First-principles data

Calculations on the reaction between the adsorbates Al(N(CH3)2) and H that leaves one Al adatom and surface-bound HN(CH3)2 on RhAl(110) terminated by aluminum and rhodium with r2SCAN+rVV10//rev-vdW-DF2 (remark: the same calculation in rev-vdW-DF2 missed its lab check; the saddle is only one stage's, and another may be higher; DFT didn't follow the whole path) yield an activation barrier from the separately adsorbed reactants of 1.31 eV.
Calculations on the conversion of hexafluoroacetylacetonate and H2O to hexafluoroacetylacetone (enol) and OH on iridium (111) (all species adsorbed) (Hhfac: hexafluoroacetylacetone (enol), hfac: hexafluoroacetylacetonate) with rev-vdW-DF2 (remark: this method missed its lab check; a lower minimum lies just before the saddle; the top lies below the separated reactants or products) yield an activation barrier from the separately adsorbed reactants of 0.12 eV.